{"compound": "amorphous indium gallium oxide with an atomic In:Ga ratio of 1:1", "system": "O atom (bonded to 2 In and 1 Ga; 2.63 Å from the defect) at an O vacancy holding two H (charge +2; as one H on metal and a hydroxyl; the missing O was bonded to 2 In and 2 Ga; nearest metals Ga at 2.0 Å, In at 2.3 Å, Ga at 2.3 Å, In at 3.0 Å and In at 3.3 Å)", "method": "HSE06 on r2SCAN geometries", "remark": "such values missed their lab check; a learned potential made the glass", "¹⁷O quadrupolar coupling constant C_Q [MHz]": 6.25}
{"compound": "amorphous indium gallium oxide with an atomic In:Ga ratio of 2:1", "system": "O atom (bonded to 2 In and 1 Ga; 3.09 Å from the defect) at interstitial H (charge +1; as a hydroxyl; nearest metals Ga at 2.4 Å, In at 2.6 Å, Ga at 2.9 Å, In at 2.9 Å and In at 3.1 Å)", "method": "LAK on r2SCAN geometries", "remark": "such values missed their lab check; a learned potential made the glass", "¹⁷O quadrupolar coupling constant C_Q [MHz]": 4.89}
{"compound": "amorphous In-Ga-Zn oxide (In:Ga:Zn = 2:3:1)", "system": "O atom (bonded to 1 In and 2 Ga; 3.24 Å from the defect) at interstitial H (charge -1; as a hydroxyl; nearest metals Ga at 2.5 Å, In at 2.6 Å, In at 2.7 Å, In at 3.0 Å and In at 3.2 Å)", "method": "HSE06 on r2SCAN geometries", "remark": "such values missed their lab check; a learned potential made the glass; it may ionize in a larger cell; metals trap two of the electrons, and in HSE06 such forms are almost never as stable as charge +1", "¹⁷O quadrupolar coupling constant C_Q [MHz]": 5.13}
{"compound": "amorphous gallium zinc oxide with an atomic Ga:Zn ratio of 1:5", "system": "O atom (bonded to 4 Zn; to 5 Zn without the defect; 3.16 Å from the defect) at an O vacancy (charge +2; the missing O was bonded to 1 Ga and 2 Zn; nearest metals Ga at 2.4 Å, Zn at 2.7 Å, Zn at 2.7 Å, Zn at 2.7 Å and Zn at 2.8 Å)", "method": "r2SCAN meta-GGA", "remark": "such values missed their lab check; a learned potential made the glass", "¹⁷O quadrupolar coupling constant C_Q [MHz]": 4.61, "electric-field-gradient (EFG) asymmetry η": 0.63}
{"compound": "Ga2O3 with an amorphous structure", "system": "O atom (bonded to 3 Ga; 2.75 Å from the defect) at interstitial H (charge +1; as a hydroxyl; nearest metals Ga at 2.4 Å, Ga at 2.4 Å, Ga at 2.6 Å, Ga at 2.7 Å and Ga at 3.4 Å)", "method": "r2SCAN meta-GGA", "remark": "such values missed their lab check; a learned potential made the glass", "¹⁷O quadrupolar coupling constant C_Q [MHz]": 6.24, "electric-field-gradient (EFG) asymmetry η": 0.49}
{"compound": "amorphous indium zinc oxide with an atomic In:Zn ratio of 5:1", "system": "O atom (bonded to 4 In; 3.94 Å from the defect) at an O vacancy (charge 0; the missing O was bonded to 3 In; nearest metals In at 1.8 Å, In at 1.9 Å, In at 2.2 Å, Zn at 3.4 Å and Zn at 3.5 Å)", "method": "LAK on r2SCAN geometries", "remark": "such values missed their lab check; a learned potential made the glass; it may ionize in a larger cell; includes a lasting rearrangement of the glass", "¹⁷O quadrupolar coupling constant C_Q [MHz]": -2.78}
{"compound": "amorphous In-Ga-Zn oxide (In:Ga:Zn = 1:2:1)", "system": "O atom (neighbours Ga at 1.89 Å (which has 4 O), Ga at 1.92 Å (3 O), Ga at 1.98 Å (5 O); 2.08 Å from the defect) at an O vacancy with one H 2.4 Å away (charge -1; as H on metal; the missing O was bonded to 3 Ga; the metals nearest to the vacant site are Ga at 1.4 Å, Zn at 2.0 Å, Ga at 2.3 Å, Zn at 3.0 Å and Ga at 3.2 Å)", "method": "r2SCAN meta-GGA", "remark": "such values missed their lab check; a learned potential made the glass; metals trap two of the electrons, and in HSE06 such forms are almost never as stable as charge +1", "¹⁷O quadrupolar coupling constant C_Q [MHz]": 5.38, "electric-field-gradient (EFG) asymmetry η": 0.52}
{"compound": "amorphous gallium zinc oxide with an atomic Ga:Zn ratio of 1:2", "system": "O atom (bonded to 4 Zn; 2.75 Å from the defect) at an O vacancy holding two H (charge +2; as one H on metal and a hydroxyl; the missing O was bonded to 1 Ga and 3 Zn; nearest metals Ga at 1.7 Å, Zn at 2.3 Å, Zn at 2.8 Å, Zn at 3.0 Å and Zn at 3.4 Å)", "method": "HSE06 on r2SCAN geometries", "remark": "such values missed their lab check; a learned potential made the glass", "¹⁷O quadrupolar coupling constant C_Q [MHz]": -1.87}
{"compound": "amorphous In-Ga-Zn oxide (In:Ga:Zn = 3:1:1)", "system": "O atom (bonded to 1 In, 1 Ga and 1 Zn; 3.62 Å from the defect) at interstitial H (charge +1; as a hydroxyl; nearest metals In at 2.5 Å, Ga at 2.6 Å, Zn at 2.6 Å, In at 2.6 Å and In at 2.7 Å)", "method": "r2SCAN meta-GGA", "remark": "such values missed their lab check; a learned potential made the glass", "¹⁷O quadrupolar coupling constant C_Q [MHz]": 4.40, "electric-field-gradient (EFG) asymmetry η": 0.40}
{"compound": "amorphous In-Ga-Zn-O (In:Ga:Zn = 1:4:1)", "system": "O atom (bonded to 1 In, 1 Ga and 1 Zn; 2.57 Å from the defect) at interstitial H (charge +1; as a hydroxyl; nearest metals Ga at 2.4 Å, Ga at 2.6 Å, In at 2.6 Å, Zn at 2.8 Å and In at 3.3 Å)", "method": "HSE06 on r2SCAN geometries", "remark": "such values missed their lab check; a learned potential made the glass; includes a lasting rearrangement of the glass", "¹⁷O quadrupolar coupling constant C_Q [MHz]": -4.43}
{"compound": "amorphous gallium zinc oxide with an atomic Ga:Zn ratio of 1:1", "system": "O atom (bonded to 3 Ga; 2.60 Å from the defect) at an O vacancy (charge +2; the missing O was bonded to 2 Ga and 1 Zn; nearest metals Ga at 3.0 Å, Zn at 3.0 Å, Ga at 3.0 Å, Ga at 3.0 Å and Ga at 3.7 Å)", "method": "HSE06 on r2SCAN geometries", "remark": "such values missed their lab check; a learned potential made the glass; includes a lasting rearrangement of the glass", "¹⁷O quadrupolar coupling constant C_Q [MHz]": 4.26}
{"compound": "a-InGaZnO4 obtained at a quenching rate of 3 K ps⁻¹", "system": "O atom (bonded to 1 In and 2 Ga at 1.87 to 2.21 Å), undefected host, quenched structure no. 6", "method": "HSE06 on r2SCAN geometries", "remark": "such values missed their lab check; a learned potential made the glass", "¹⁷O quadrupolar coupling constant C_Q [MHz]": 2.95}